Computed values

According to LDA, SnWO5 (tin tungsten oxide) [I4mm, tetragonal] (remark: doubtful) has a direction-averaged hole mass mh (harmonic mean) of 1.478 m_e.
According to GGA-PBE, In4BP5 [Cm, monoclinic] (-2% (001) biaxial strain) has a direction-averaged hole mass mh (harmonic mean) of 0.125 m_e, an elastic strain energy of 7.058 meV per atom and an average in-plane normal stress (+ tensile, − compressive) of -2.460 GPa.
In the lab, unstrained Si (Fd-3m) shows a hole mass of 0.56 m_e (averaged mass). According to GGA-PBE, open-framework silicon (Si24) (+1.5% (100) biaxial strain) has a direction-averaged hole mass mh (harmonic mean) of 0.298 m_e, an elastic strain energy of 5.676 meV per atom and an average in-plane normal stress (+ tensile, − compressive) of 2.716 GPa.
At the r²SCAN level, MgYGaSnN4 [Pm, monoclinic] shows a direction-averaged hole mass mh (harmonic mean) of 2.380 m_e, a Hill-averaged shear modulus GH of 48.59 GPa and a polycrystalline Young's modulus (Hill) of 130.0 GPa.
At the r²SCAN level, HfGe2SiO8 [Pm, monoclinic] shows a direction-averaged hole mass mh (harmonic mean) of 1.587 m_e.
At the GGA-PBEsol level, a sheet of Hf2TiSnS8 (+1.5% uniaxial strain in its plane, at right angles to a shortest lattice vector, other dimensions held) (remark: doubtful: the differences between the cells may be largely numerical noise or rounding) shows a direction-averaged hole mass mh (harmonic mean) of 0.319 m_e.
According to GGA-PBEsol, AlTaO4 [C2/m] (-3% biaxial strain in the (001) plane, other dimensions held) has a direction-averaged hole mass mh (harmonic mean) of 2.401 m_e, an elastic strain energy of 34.48 meV per atom and an average in-plane normal stress (+ tensile, − compressive) of -16.20 GPa.
According to r²SCAN, ZrTi3O8 (zirconium titanium oxide) [Immm, orthorhombic] (+2% biaxial strain in (001), no Poisson relaxation) has a direction-averaged hole mass mh (harmonic mean) of 2.180 m_e, an elastic strain energy of 16.44 meV per atom and an average in-plane normal stress (+ tensile, − compressive) of 11.83 GPa.
At the GGA-PBE level, Sn4SSe3 [Pm, monoclinic] (-1% axial strain in the [001] direction) (remark: doubtful) shows a direction-averaged hole mass mh (harmonic mean) of 0.318 m_e.
As measured, TlBiSe2 (R-3m) has a melting point of 720 °C. According to r²SCAN, TlBiSe2 [R-3m] has a direction-averaged hole mass mh (harmonic mean) of 0.169 m_e and a melting point of 1011 K.
At the GGA-PBEsol level, wurtzite-derived magnesium germanium nitride shows a direction-averaged hole mass mh (harmonic mean) of 0.552 m_e.
At the revPBE level, Ga5AlP6 (gallium aluminum phosphide) [P3m1, trigonal] shows a direction-averaged hole mass mh (harmonic mean) of 0.243 m_e.
At the GFN1-xTB (tight binding) level, WMoS2Se2 [P-3m1, trigonal] (ε = +1% along [1-100], all other strain components zero) (remark: doubtful: it relaxed to a cell whose proportions differ from the given one's by over 8%) shows a direction-averaged hole mass mh (harmonic mean) of 0.952 m_e, an elastic strain energy of 0.920 meV per atom and a σ_uniaxial (tensile > 0) of 1.584 GPa.
According to LDA, Zn4TeSSe2 [P3m1] has a direction-averaged hole mass mh (harmonic mean) of 0.260 m_e.
At the r²SCAN level, BaSnF6 (barium hexafluorostannate) [P2/m, monoclinic] (remark: doubtful) shows a direction-averaged hole mass mh (harmonic mean) of 0.840 m_e.
According to LDA, a nanosheet of Sc2SSeTe has a direction-averaged hole mass mh (harmonic mean) of 0.163 m_e.